First-principles data

Crystal	Space group	System	Method	Longest distance from Sb to its first shell of neighbours [Å]	Change in volume [%]
SbPOCl8	Pnma, No. 62	1.5 GPa	r²SCAN+D3(BJ)	2.389	-9.039